Crystal & Symmetry & System & Method & Result \\
\hline
stannite Cu2ZnSiS4 & I-42m & - & r2SCAN & bulk modulus K 88 GPa \\
TiPdSi & Pnma & (210) surface & learned potential, on a structure that it relaxed and DFT didn't & CO adsorption energy from a machine learning potential (structure relaxed with that potential, not DFT) -1.07 eV \\
K$_{3}$TaO$_{8}$ & I$\bar{4}$2m & - & r2SCAN & formation enthalpy -1.6 eV per atom \\
β-FeSi$_{2}$ & - & - & r2SCAN & elongation of the Wulff shape 1.027; degree of flatness of the equilibrium particle shape 1.04; relative area of the most exposed facet family in the Wulff construction 35 %; weighted surface energy of the Wulff shape 2.05 J/m^2; ΔE$_{f}$ (5 nm particle) -0.079 eV per atom; particle sphericity from the Wulff construction 0.91 \\
NbCuO$_{3}$F & P$\bar{1}$ & - & r2SCAN+rVV10 & formation enthalpy -2.3 eV per atom \\
C2HCl5 & P21/c & - & r2SCAN+rVV10 & lattice energy (E$_{latt}$) 70.3 kJ mol⁻¹; crystal lattice energy with the vdW correction omitted 24.4 kJ mol⁻¹ \\
Cu$_{10}$Sb$_{3}$ & P6$_{3}$/m & - & r2SCAN & mean atomic volume 14 Å³/atom \\
(0 0 1) IrRu$_{2}$ surface & Cmcm & - & r2SCAN+rVV10 & work function Φ 5.3 eV \\